| Formula | Symmetry | System | Functional | dNN(O–Ge) at q = 0 [Å] | Displacement of O from the lattice site in charge state 0 [Å] | dNN(O–Ge) at q = -2 [Å] | Displacement of O from the lattice site in charge state -2 [Å] |
|---|---|---|---|---|---|---|---|
| Ge4SeS3 | P-1 | O on Se's site, an ordered alloy | r²SCAN+rVV10 | 1.99 | 0.61 | 1.95 | 1.33 |